First-principles data

compound; space group; case; functional; remark; result
the reaction cyclo[C(CH)CCHCHCH]* → cyclo[CCCHCHCH]* + CH* on Si-terminated ZrSi2(021) (axes c < a < b); -; -; harmonic transition-state theory on rev-vdW-DF2; "this method missed its lab check on barriers; a much lower path may exist"; "log10(kf/s⁻¹) at 200 °C -6.8; log10(kf/s⁻¹) at 300 °C -3.3; log10(kf/s⁻¹) at 400 °C -0.8; base-10 logarithm of the per-site reverse rate constant in s⁻¹ at 300 °C and unit coverages -3.3"
Sb (antimony); R-3m; mode I cleavage on (01-12), A7 lattice, split between adjacent planes of atoms spaced 2.92 Å apart; r2SCAN+rVV10 on r2SCAN geometries; not checked against measurements; "rigid decohesion energy (sum over both surfaces, no relaxation) 1.23 J m-2; critical stress σc for rigid cleavage, estimated at the r²SCAN peak-stress opening 7.84 GPa"
bare In0.5Ga0.5As(110); -; "etch step *Ga + *AsH2 + HF(g) → *Ga-F + AsH3(g) (HF turning AsH2 into AsH3, with its F going to Ga; once the site has reacted with 2 HF), 1.46 nm² cell"; HSE06-D3(BJ)//r2SCAN+rVV10; "its k-points omit Γ, so the gap may be too wide; the alloy is an ordered stand-in"; "calculated HOMO–LUMO gap of the thin slab before the step, including surface states 2.05 eV; highest occupied level of the slab relative to the vacuum level before reaction -5.57 eV; lowest unoccupied level of the slab relative to the vacuum level before reaction -3.51 eV; calculated HOMO–LUMO gap of the thin slab after the step (including surface states, any gaseous product removed) 2.01 eV; position of the slab's highest occupied electronic level after the step and loss of any gaseous product (vacuum level set to zero) -5.93 eV; lowest unoccupied energy level of the slab relative to vacuum after the reaction step and removal of any gaseous product -3.92 eV"
polar orthorhombic (Pca21) Hf0.5Zr0.5O2 with Zn on 3.12% of the cation sites and W on 3.12% of the cation sites; -; 0 GPa, Hf15Zr15ZnWO64 quasirandom supercell, single configuration, single domain, 1-axis on the long axis, 3-axis on the polarization vector as defined from cubic fluorite; PBEsol; not checked against measurements; "C44 81 GPa; C55 82 GPa; C66 113 GPa"
alpha-aluminum oxide; -; complex formed by a missing aluminum atom and hafnium replacing aluminum, charge +2, spin 2, about C1 symmetry, nucleus: Hf with 6 O at 1.93 to 2.22 Å, part of the defect, 4.4 Å from the atom with the most spin; DD-PBE0 on HSE06 geometries; "the ground state is unsure; the isotropic part lacks core polarization"; "¹⁷⁷Hf Fermi contact hyperfine interaction -0.72 MHz; dipolar ¹⁷⁷Hf hyperfine coupling constant T (A∥ = a_iso + 2T) 0.06 MHz"
H at an interstitial site in amorphous In-Sn oxide (In:Sn = 5:1 at. ratio); -; 155-atom model no. 1; HISS; "a learned potential made the glass; not checked against measurements"; "Ec − E(+1/-1) between the ground-state sites of the two charge states (q = -1: hydride only) -1.12 eV; energy of the conduction band minimum relative to the (+1/-1) transition level, between each charge state's most favourable site -0.93 eV"
4H-silicon carbide; -; complex formed by phosphorus replacing silicon and beryllium replacing silicon, 4H, Q = -1, Si–C bonds of 1.88–1.89 Å (4 bonds) at one Si site and 1.89–1.90 Å (4 bonds) at the other; r2SCAN; -; "Bader atomic charge at a single Si site (distance to defect centre: 3.4 Å) 2.73 e; Bader atomic charge at a single Si site (distance to defect centre: 3.8 Å) 2.74 e; Si Bader charge averaged over 2 atoms located 4.0 Å from the center of the defect 2.73 e; Si Bader charge averaged over 2 atoms located 4.4 Å from the center of the defect 2.73 e"
Si(NH2)2(OH)-NHSiH3 + H2O reaction in aqueous solution (Si–N cleavage, silicon nitride cluster model); -; in water alone, 1 additional explicit solvent water, associative mechanism; LC-ωPBE-D3(BJ)/SMD//B3LYP-D4; this method missed its lab check; "Gibbs free energy of association of the separated reactants into the reactant complex at 25 °C 13.4 kJ mol⁻¹; G(TS1) − ΣG(isolated reactants) at 25 °C (Si–O bond formation and 2 H transfers) 70.8 kJ mol⁻¹; Gibbs free energy at 25 °C of adduct intermediate Int1 referenced to the infinitely separated reactants -7.8 kJ mol⁻¹; Gibbs free energy of the second intermediate (adduct) relative to the separated reactants at 25 °C 42.9 kJ mol⁻¹; free energy of adduct intermediate IM3 with respect to the isolated reactants at 25 °C 32.8 kJ mol⁻¹; fourth transition-state free energy with respect to infinitely separated reactants (silicon–nitrogen bond cleavage, 25 °C) 36.2 kJ mol⁻¹"